{"formula": "reaction of In(OH)2(H2O)-OSn(OH)3 with HCl in water breaking the In-O bond (cluster model of an In, Ga, Zn or Sn oxide such as IGZO or ITO)", "case": "3 more waters included explicitly, 1 mol dm⁻³ etchant with its components already associated, metal first takes up the new ligand", "xc": "PBE0-D3(BJ)/SMD//B3LYP-D4", "remark": "this method missed its lab check; includes the metal's uptake of water; the metal may hold too few waters; forms with a further bridge, which can be much lower, were left out", "free energy of the product complex with respect to the isolated reactants at 25 °C [kJ/mol]": -109.6}
{"formula": "the aqueous cleavage of the Si-Si bond of SiF3-SiH2SiH3 (a cluster model of silicon) by F⁻", "case": "3 further explicit waters, etchant at 1 mol/L, associative path", "xc": "PBE0-D3(BJ)/SMD//B3LYP-D4", "remark": "this method missed its lab check", "free energy of the product complex with respect to the isolated reactants at 25 °C [kJ/mol]": -106.8}
{"formula": "the aqueous cleavage of the Si-O bond of SiF3-OSi(OH)3 (a cluster model of SiO2) by HF2⁻", "case": "no further explicit waters, etchant at 1 mol/L, associative path", "xc": "PBE0-D3(BJ)/SMD//B3LYP-D4", "remark": "this method missed its lab check; with so few waters the separated reactants lie too high, so the etchant seems too reactive", "free energy of the product complex with respect to the isolated reactants at 25 °C [kJ/mol]": -42.9}
{"formula": "the aqueous cleavage of the Si-C bond of Si(OH)2F-CH3 (a cluster model of a low-k organosilicate) by NH2O⁻", "case": "3 further explicit waters, etchant at 1 mol/L, associative path", "xc": "LC-ωPBE-D3(BJ)/SMD//B3LYP-D4", "remark": "this method missed its lab check", "free energy of the product complex with respect to the isolated reactants at 25 °C [kJ/mol]": -104.7}
{"formula": "cleavage of the Si–O bond by HF in water for the SiF3-OSiH3 cluster model of SiO2", "case": "6 extra explicit H2O, [etchant] = 1 M, associative pathway", "xc": "ωB97M-V/C-PCM//B3LYP-D4", "remark": "this method missed its lab check", "free energy of the product complex with respect to the isolated reactants at 25 °C [kJ/mol]": 13.2}
{"formula": "cleavage of the Ge–O bond by H3PO4 in water for the Ge(OH)3-OGe(OH)3 cluster model of GeO2", "case": "4 extra explicit H2O, [etchant] = 1 M, associative pathway", "xc": "ωB97M-V/SMD//B3LYP-D4", "remark": "this method missed its lab check", "free energy of the product complex with respect to the isolated reactants at 25 °C [kJ/mol]": 16.6}
{"formula": "Sn-O bond scission in SnF3-OSi(OH)3 (Sn silicate cluster model) by H2O2 in water without O-O bond cleavage", "case": "plus 3 explicit H2O, etchant conc. 1 M, route beginning with attachment of the incoming group to the metal", "xc": "LC-ωPBE-D3(BJ)/SMD//B3LYP-D4", "remark": "this method missed its lab check; includes the metal's uptake of water; the metal may hold too few waters; forms with a further bridge, which can be much lower, were left out", "free energy of the product complex with respect to the isolated reactants at 25 °C [kJ/mol]": -89.7}
{"formula": "the aqueous cleavage of the Si-O bond of SiF3-OZr(OH)3 (a cluster model of a silicate of Zr) by acid hydrolysis with H3O⁺", "case": "3 further explicit waters, etchant at 1 mol/L, associative path", "xc": "LC-ωPBE-D3(BJ)/SMD//B3LYP-D4", "remark": "this method missed its lab check; includes the metal's uptake of water; the metal may hold too few waters; forms with a further bridge, which can be much lower, were left out", "free energy of the product complex with respect to the isolated reactants at 25 °C [kJ/mol]": -34.1}
{"formula": "aqueous ScF2(H2O)-NHSc(OH)2(H2O) + HF2⁻ reaction (Sc–N cleavage, ScN cluster model)", "case": "plus 3 explicit H2O, etchant conc. 1 M, route beginning with attachment of the incoming group to the metal", "xc": "ωB97M-V/C-PCM//B3LYP-D4", "remark": "this method missed its lab check; includes the metal's uptake of water; the metal may hold too few waters; forms with a further bridge, which can be much lower, were left out", "free energy of the product complex with respect to the isolated reactants at 25 °C [kJ/mol]": -244.7}
{"formula": "neutral-water cleavage of the Si-Si bond in SiH3-SiH3, a cluster model for silicon, in the aqueous phase", "case": "associative reaction in pure water with 6 more waters included explicitly", "xc": "r2SCAN-D4/SMD//B3LYP-D4", "remark": "this method missed its lab check", "free energy of the product complex with respect to the isolated reactants at 25 °C [kJ/mol]": -47.4}
{"formula": "cleavage of the Si–Sn bond by HF in water for the SiF3-SnH3 cluster model of SiGeSn", "case": "3 extra explicit H2O, [etchant] = 1 M, associative pathway", "xc": "ωB97M-V/C-PCM//B3LYP-D4", "remark": "this method missed its lab check", "free energy of the product complex with respect to the isolated reactants at 25 °C [kJ/mol]": -77.1}
{"formula": "Si nitride Si-N bond cleavage by H2F3⁻ (Si(NH2)(OH)2-NHSiH3 cluster, aqueous phase)", "case": "3 extra explicit H2O, [etchant] = 1 M, associative pathway", "xc": "r2SCAN-D4/SMD//B3LYP-D4", "remark": "this method missed its lab check", "free energy of the product complex with respect to the isolated reactants at 25 °C [kJ/mol]": -85.5}
{"formula": "aqueous Si(GeH3)(OH)2-GeH3 + HF2⁻ reaction (Si–Ge cleavage, SiGe cluster model)", "case": "2 extra explicit H2O, [etchant] = 1 M, associative pathway", "xc": "r2SCAN-D4/SMD//B3LYP-D4", "remark": "this method missed its lab check", "free energy of the product complex with respect to the isolated reactants at 25 °C [kJ/mol]": -93.8}
{"formula": "aqueous cleavage of the Si-N bond of SiCl(OH)2-NHSiH3 (a cluster model of nitride with leftover Cl) by HF2⁻ with NH4⁺", "case": "3 extra explicit H2O, [preassociated etchant] = 1 M, associative mechanism", "xc": "ωB97M-V/SMD//B3LYP-D4", "remark": "this method missed its lab check", "free energy of the product complex with respect to the isolated reactants at 25 °C [kJ/mol]": -49.0}
{"formula": "aqueous oxidation of the Si-P bond of Si(OH)3-PH2 (a cluster model of phosphorus-doped silicon) by HO2⁻", "case": "with 3 extra water molecules treated explicitly, 1 mol L⁻¹ etchant, oxidation via a multistep mechanism", "xc": "DLPNO-CCSD(T)/CBS//B3LYP-D4 plus ωB97M-V/SMD solvation", "remark": "this method missed its lab check", "free energy of the product complex with respect to the isolated reactants at 25 °C [kJ/mol]": -430.0}
{"formula": "aqueous MoO2(OH)-OMoO2OH + HF2⁻ reaction (Mo–O cleavage, MoO3 cluster model)", "case": "plus 6 explicit H2O, etchant conc. 1 M, route beginning with attachment of the incoming group to the metal", "xc": "LC-ωPBE-D3(BJ)/SMD//B3LYP-D4", "remark": "this method missed its lab check; includes the metal's uptake of water; the metal may hold too few waters; forms with a further bridge, which can be much lower, were left out", "free energy of the product complex with respect to the isolated reactants at 25 °C [kJ/mol]": -42.8}
{"formula": "Si-N bond-breaking reaction in wet etching of silicon nitride by aqueous F⁻ (cluster model Si(OH)3-NHSi(NH2)3)", "case": "3 extra explicit H2O, [etchant] = 1 M, associative pathway", "xc": "LC-ωPBE-D3(BJ)/SMD//B3LYP-D4", "remark": "this method missed its lab check", "free energy of the product complex with respect to the isolated reactants at 25 °C [kJ/mol]": 10.7}
{"formula": "Si–Ge bond cleavage in SiH2(GeH3)-GeH3 (a cluster model of SiGe) by F⁻ in aqueous solution", "case": "1 additional explicit water molecule(s), etchant 1 mol/L, associative pathway", "xc": "ωB97M-V/SMD//B3LYP-D4", "remark": "this method missed its lab check; with so few waters the separated reactants lie too high, so the etchant seems too reactive", "free energy of the product complex with respect to the isolated reactants at 25 °C [kJ/mol]": -60.4}
{"formula": "cleavage of the Si–Si bond in the Si cluster model Si(SiH3)2(OH)-SiH3 by aqueous OH⁻", "case": "4 extra explicit H2O, [etchant] = 1 M, associative pathway", "xc": "LC-ωPBE-D3(BJ)/SMD//B3LYP-D4", "remark": "this method missed its lab check", "free energy of the product complex with respect to the isolated reactants at 25 °C [kJ/mol]": -90.4}
{"formula": "H2O2-induced oxidation in water of the Ga–P linkage in a Ga(OH)2(H2O)–PH2 cluster representing GaP", "case": "with 6 extra water molecules treated explicitly, 1 mol L⁻¹ etchant, oxidation via a multistep mechanism", "xc": "r2SCAN-D4/SMD//B3LYP-D4", "remark": "this method missed its lab check; includes the metal's uptake of water; the metal may hold too few waters", "free energy of the product complex with respect to the isolated reactants at 25 °C [kJ/mol]": -368.7}
{"formula": "the aqueous cleavage of the Y-O bond of Y(OH)2(H2O)-OSi(OH)3 (a cluster model of a silicate of Y) by OH⁻", "case": "3 further explicit waters, etchant at 1 mol/L, hydrolysis", "xc": "ωB97M-V/SMD//B3LYP-D4", "remark": "this method missed its lab check; includes the metal's uptake of water; the metal may hold too few waters; forms with a further bridge, which can be much lower, were left out", "free energy of the product complex with respect to the isolated reactants at 25 °C [kJ/mol]": -51.5}
{"formula": "B–O bond scission via acidic hydrolysis with H3O⁺(aq) in the BF2–OSi(OH)3 cluster model of borosilicate glass", "case": "3 extra explicit H2O, [etchant] = 1 M, associative pathway", "xc": "PBE0-D3(BJ)/SMD//B3LYP-D4", "remark": "this method missed its lab check", "free energy of the product complex with respect to the isolated reactants at 25 °C [kJ/mol]": 4.4}
{"formula": "the aqueous cleavage of the Si-O bond of Si(NH2)(OH)2-OSiH3 (a cluster model of silicon oxynitride) by HF2⁻ with NH4⁺", "case": "3 further explicit waters, etchant at 1 mol/L, its parts already together, associative path", "xc": "LC-ωPBE-D3(BJ)/SMD//B3LYP-D4", "remark": "this method missed its lab check", "free energy of the product complex with respect to the isolated reactants at 25 °C [kJ/mol]": -20.5}
{"formula": "aqueous cleavage of the Si-Si bond of SiH(NH2)2-SiH3 (a cluster model of silicon-rich nitride) by F⁻", "case": "3 extra explicit H2O, [etchant] = 1 M, associative pathway", "xc": "ωB97M-V/SMD//B3LYP-D4", "remark": "this method missed its lab check", "free energy of the product complex with respect to the isolated reactants at 25 °C [kJ/mol]": -81.8}
{"formula": "Sn–O bond cleavage in the Sn(OH)3–OIn(OH)2(H2O) cluster (model of oxides of In, Ga, Zn or Sn such as IGZO or ITO) by aqueous OH⁻", "case": "explicit solvation by 3 extra waters, 1 molar etchant, hydrolytic mechanism", "xc": "r2SCAN-D4/SMD//B3LYP-D4", "remark": "this method missed its lab check; includes the metal's uptake of water; the metal may hold too few waters; forms with a further bridge, which can be much lower, were left out", "free energy of the product complex with respect to the isolated reactants at 25 °C [kJ/mol]": -110.4}
{"formula": "the aqueous cleavage of the Si-O bond of Si(OH)3-OB(OH)2 (a cluster model of borosilicate glass) by HF with HCl", "case": "3 further explicit waters, etchant at 1 mol/L, its parts already together, associative path", "xc": "ωB97M-V/C-PCM//B3LYP-D4", "remark": "this method missed its lab check", "free energy of the product complex with respect to the isolated reactants at 25 °C [kJ/mol]": -1.3}
{"formula": "aqueous cleavage of the Si-Ge bond of Si(OH)2-Ge on an edge of a ten-atom cage cut from silicon and capped with H, as on a (100) face, with Si elsewhere (a cluster model of SiGe) by HF2⁻", "case": "3 extra explicit H2O, [etchant] = 1 M, associative pathway", "xc": "ωB97M-V/C-PCM//B3LYP-D4", "remark": "this method missed its lab check", "free energy of the product complex with respect to the isolated reactants at 25 °C [kJ/mol]": -74.2}
{"formula": "rupture of the Si-N bond of Si(NH2)(OH)2-NHSiH3 (cluster model of silicon nitride) in aqueous solution by the anion HO2⁻ with its O-O bond kept", "case": "3 extra explicit H2O, [etchant] = 1 M, associative pathway", "xc": "PBE0-D3(BJ)/SMD//B3LYP-D4", "remark": "this method missed its lab check", "free energy of the product complex with respect to the isolated reactants at 25 °C [kJ/mol]": -23.7}
{"formula": "cleavage of the Zr–O bond by H3PO4 in water for the Zr(OH)2F-OZr(OH)3 cluster model of ZrO2", "case": "plus 3 explicit H2O, etchant conc. 1 M, route beginning with attachment of the incoming group to the metal", "xc": "ωB97M-V/SMD//B3LYP-D4", "remark": "this method missed its lab check; includes the metal's uptake of water; the metal may hold too few waters; forms with a further bridge, which can be much lower, were left out", "free energy of the product complex with respect to the isolated reactants at 25 °C [kJ/mol]": -115.9}
{"formula": "H3O⁺-assisted Si–O bond cleavage by HF in the low-k organosilicate cluster model Si(CH3)F2-OSiH3 in aqueous solution", "case": "3 extra explicit H2O, [preassociated etchant] = 1 M, associative mechanism", "xc": "r2SCAN-D4/SMD//B3LYP-D4", "remark": "this method missed its lab check", "free energy of the product complex with respect to the isolated reactants at 25 °C [kJ/mol]": 28.3}
{"formula": "Ge-Ge bond cleavage by F⁻ in the germanium cluster model Ge(OH)F2-GeH3 in water", "case": "3 extra explicit H2O, [etchant] = 1 M, associative pathway", "xc": "PBE0-D3(BJ)/SMD//B3LYP-D4", "remark": "this method missed its lab check", "free energy of the product complex with respect to the isolated reactants at 25 °C [kJ/mol]": 7.7}
{"formula": "the aqueous cleavage of the Si-Ge bond of Si(OH)F2-GeH3 (a cluster model of SiGe) by OH⁻", "case": "3 further explicit waters, etchant at 1 mol/L, associative path", "xc": "LC-ωPBE-D3(BJ)/SMD//B3LYP-D4", "remark": "this method missed its lab check", "free energy of the product complex with respect to the isolated reactants at 25 °C [kJ/mol]": -138.8}